DFT results

formula  symmetry  functional  d ln μ/d ln V of the magnetic moment μ  bulk modulus B [GPa]
Hf3Ti2Zn3  Immm, orthorhombic  r2SCAN  1.38  120
YNiRu2C  P4/mmm, tetragonal  r2SCAN  1.58  205
TaCr2B6  P6/mmm, hexagonal  r2SCAN  1.70  247
VFe3Ni4  I4/mmm, tetragonal  r2SCAN  0.87  192
Cr2MnAuN  Pmm2, orthorhombic  r2SCAN  0.74  143
La5Al2As  I4/mcm, tetragonal  r2SCAN  4.84  48.9
Fe5Si2B  I4/mcm  r2SCAN  1.21  187
BaOsO3  Pm-3m, cubic  r2SCAN  0.91  194
Sr5Pb3F  I4/mcm, tetragonal  r2SCAN  0.40  31.7
BaMg3Cu  Pm-3m, cubic  r2SCAN  0.38  32.8
BaSc3(BO3)4  R32, rhombohedral  r2SCAN  0.60  124
Ag3NiSb3S8  R-3m, rhombohedral  r2SCAN  0.09  70.7